DFT results

| Compound | Symmetry | Case | Theory | Remark | Result |
|---|---|---|---|---|---|
| RhCo3Al4 | P4/mmm | - | vdW-DF3-opt1 | - | density of states within about 0.2 eV of the Fermi energy 0.495 states/eV per atom |
| AgHgCdSiS4 | I-4 | - | r2SCAN | - | density of states within about 0.2 eV of the Fermi energy 0.562 states/eV per atom |
| In3As2Sb | Immm | +2% biaxial strain in the (001) plane | r²SCAN+SOC | - | density of states within about 0.2 eV of the Fermi energy 0.543 states/eV per atom |
| Y3Tl | Pm-3m | - | LDA | - | density of states within about 0.2 eV of the Fermi energy 1.350 states/eV per atom; ⟨vF⟩ 2.550 10⁵ m/s |
| Nb3Ta7 | C2/m | - | BEEF-vdW | - | density of states within about 0.2 eV of the Fermi energy 1.441 states/eV per atom |
| EuZnSbF | P4/nmm | +1.5% [001]/[100] shear strain | PBEsol+SOC | - | density of states within about 0.2 eV of the Fermi energy 1.260 states/eV per atom; largest atomic spin magnetic moment 6.576 μ_B; max. abs. orbital moment on a single atom 0.205 μ_B |
| Hf2S | P6_3/mmc | - | r²SCAN+SOC | - | density of states within about 0.2 eV of the Fermi energy 0.438 states/eV per atom |
| TiVCSi | P-3m1 | -0.8% uniaxial deformation along [0001] | HSE06 | - | density of states within about 0.2 eV of the Fermi energy 0.298 states/eV per atom; E_strained − E_unstrained 0.825 meV per atom; uniaxial normal stress (compression negative) -2.712 GPa |
| In5NAs4 | I4/mmm | - | LAK | - | density of states within about 0.2 eV of the Fermi energy 0.400 states/eV per atom |
| ZnNbF6 | Fm-3m | - | optB86b-vdW | doubtful: the average over energy may be far from the value at the Fermi level itself, and can even change the other way | density of states within about 0.2 eV of the Fermi energy 1.859 states/eV per atom |
| TiMnAs | P-62m | spins up-up-down | PBEsol | doubtful: the average over energy may be far from the value at the Fermi level itself, and can even change the other way | density of states within about 0.2 eV of the Fermi energy 0.603 states/eV per atom |
| TiNbRu2Co2 | Imm2 | biaxial ε∥ = +1.5%, (010) plane | PBEsol | - | density of states within about 0.2 eV of the Fermi energy 1.239 states/eV per atom; E_strained − E_unstrained 7.382 meV per atom; mean in-plane normal stress in the tension-positive convention 5.748 GPa |